{"formula": "formation of cyclo[C(CH₂CH₃)CH₂CH₂CH₂CH₂]* and H* from cyclo[CH(CH₂CH₃)CH₂CH₂CH₂CH₂]* on the Rh(100) facet", "xc": "rev-vdW-DF2", "remark": "this method missed its lab check", "forward activation barrier from the adsorbed reactant [eV]": 0.66, "transition-state energy relative to the gas-phase reactant [eV]": -0.22}
{"formula": "reaction HCOOH* → HCO* + OH* on Ru(0001) precovered with 3.1 Me-amd per nm²", "case": "1.59 nm² cell, Me-amd: N,N'-dimethylacetamidinate", "xc": "rev-vdW-DF2", "remark": "this method missed its lab check on clean surfaces' barriers", "forward activation barrier from the adsorbed reactant [eV]": 0.48}
{"formula": "reaction Cu(hfac)(cod)* → Cu(cod)* + hfac* on Al-terminated θ-CuAl2(001) precovered with 21.9 Cu per nm²", "case": "1.83 nm² cell, cod: 1,5-cyclooctadiene, hfac: hexafluoroacetylacetonate", "xc": "optB88-vdW//rev-vdW-DF2", "remark": "the same calculation in rev-vdW-DF2 missed its lab check on clean surfaces' barriers; the surface itself rearranges; the layer rearranges into a lower form than its reference; an adsorbed state may be short-lived; it may split as it lands; the saddle has no imaginary mode on a rigid slab; counts from the reactant's rearranged layer; the layer is metastable; an earlier saddle may be higher", "forward activation barrier from the adsorbed reactant [eV]": 0.17}
{"formula": "the reaction iPr-amd* → CH3CH(CH3)NCCH3* + CH3CH(CH3)N* on Ni/Si-terminated NiSi(010) (axes b < a < c)", "case": "iPr-amd: N,N'-diisopropylacetamidinate", "xc": "RPBE//rev-vdW-DF2", "remark": "may include a sideways shift of the top layer, which this method favours", "forward activation barrier from the adsorbed reactant [eV]": 0.94}